[RPBE on rescaled rev-vdW-DF2 geometries] Si-terminated Mo₃Si(110) slab with Ru substituted at one Si site 3.2 Å below the surface (remark: the same calculation in rev-vdW-DF2 missed its lab check on pure metals): substitution energy of Ru for Si relative to bulk Ru and bulk Si = 1.69 eV
[r2SCAN meta-GGA] amorphous InGaZnO₄ (a-InGaZnO₄), O atom (bonded to 2 In and 1 Zn; 2.64 Å from the defect) at an O vacancy holding two H (charge 0; as two H on metals; the missing O was bonded to 1 Ga and 3 Zn; nearest metals Zn at 1.7 Å, Zn at 1.9 Å, Zn at 2.5 Å, Ga at 3.1 Å and In at 3.4 Å) (remark: not checked against measurements; a learned potential made the glass; with the core hole its sign may differ): O 1s BE shift (initial state only) vs. mean O BE of the defect-free film = -0.67 eV, O 1s BE shift (initial state only, same atom, defective minus pristine) = -0.32 eV
[r2SCAN+rVV10] amorphous WO3 with 4.1 OH per nm² (a model of tungsten's native oxide), reaction [C4H9S]* + MoO2Cl2 → Cl* + [C4H9S]MoO2Cl at a full inhibitor layer of butanethiol (bound by BuSH + OH* → C4H9S* + H2O; 4.1 per nm²), less one molecule per cell,, 1.46 nm² cell (remark: not checked against measurements; from a constrained structure, not a true saddle; one patch of a glass that a learned potential made): ΔETS (vs. separated reactants) = 0.14 eV, surface reaction barrier starting from the adsorbed state = 1.03 eV
[r2SCAN+rVV10] wz-AlN:Be,Hf with 16.7% Be and 16.7% Hf as percentages of all cation sites, stress-free, one quasi-random Al32Be8Hf8N48 cell: piezoelectrically stiffened longitudinal sound velocity along the c axis = 7.97 km/s
[rev-vdW-DF2//r2SCAN+rVV10] amorphous Si₃N₄ with surface densities of 4.3 NH₂ and 4.3 NH per nm², reaction [C4H10N]H* + Ru(EtCp)2 → [C4H10N]Ru(EtCp)* + EtCpH (Ru(EtCp)2 = bis(ethylcyclopentadienyl)ruthenium) at a full inhibitor layer of butylamine (bound by BuNH2 → C4H11N*; 1.7 per nm²), 1.16 nm² cell (remark: not checked against measurements; a spectator ligand has slipped on or left its metal; its edge-sharing tetrahedra may be unusually reactive; one patch of a glass that a learned potential made; other bonds change too; the slab has a lower form): final-state energy with products adsorbed, relative to reactants at infinite separation = 1.97 eV
[DD-PBE0] vacant O site in amorphous In–Zn oxide (In:Zn = 1:1), Fermi level at the conduction band minimum, against ½O2 (remark: a learned potential made the glass; not checked against measurements): standard deviation among samples of the sum E_f(most stable site) + long-range Em, charge +2 = 0.27 eV
[B2GP-PLYP-D3(BJ)//ωB97X-D3(BJ)] gas-phase negative ion formation via e⁻ + RuCl(CO)₄ → Ru(CO)₄⁻ + Cl (remark: not checked against measurements): thermochemical threshold Eth(0 K) = 0.64 eV
[HSE06 hybrid DFT] wz-GaN:Ca,Ge with 25% Ca and 25% Ge as percentages of all cation sites, stress-free, one quasi-random Ga24Ca12Ge12N48 cell, single domain (remark: not checked against measurements): stress-form piezoelectric constant (e33) = 1.05 C/m², stress-form piezoelectric constant (e31) = -0.39 C/m², stress-form piezoelectric constant (e15) = -0.18 C/m², substrate-clamped piezoelectric coefficient (e31,f) = -0.82 C/m²
[HSE06 on r2SCAN geometries] amorphous In-Ga-Zn oxide (In:Ga:Zn = 2:2:1), In atom (bonded to 5 O; 2.70 Å from the defect) at interstitial H (charge -1; as a hydroxyl; nearest metals Ga at 2.3 Å, In at 2.7 Å, Ga at 2.9 Å, In at 2.9 Å and Ga at 2.9 Å) (remark: such values missed their lab check, which had only other elements; a learned potential made the glass; metals trap two of the electrons, and in HSE06 such forms are almost never as stable as charge +1): C_Q (e²qQ/h) of ¹¹⁵In = -313 MHz
[DFT (PBEsol)] Pt (Fm3̄m, No. 225), free-standing [110] nanowire (d = 0.74 nm), 8 atoms per repeat, 300 K, current along the wire (remark: not checked against measurements; functionals differ widely on its moments; another spin state competes): G_ball (ΔEF = -0.2 eV) = 9.68 G₀, G_ball (ΔEF = -0.1 eV) = 9.44 G₀, G_ball (ΔEF = +0.1 eV) = 7.19 G₀, G_ball (ΔEF = +0.2 eV) = 7.51 G₀
[rev-vdW-DF2//r2SCAN+rVV10] bulk CuO (P21/c), etch reaction CuO(s) + 2 HCOOH(g) → Cu(HCOO)2(g) + H2O(g) (remark: only r2SCAN+rVV10 has a lab check's verdict; r2SCAN+rVV10 distorts this crystal's cell): ΔE_rxn per atom removed (overall reaction) = 0.71 eV
[harmonic transition-state theory on RPBE//rev-vdW-DF2] surface decomposition of CH₃NH₂* to CH₂NH₂* + H* on the Al termination of RuAl(100) (remark: the program warned about an electronic state): log₁₀ of the forward rate constant kf (s⁻¹) at 200 °C = -3.3, log₁₀ of the forward rate constant kf (s⁻¹) at 300 °C = -0.6, log₁₀ of the forward rate constant kf (s⁻¹) at 400 °C = 1.3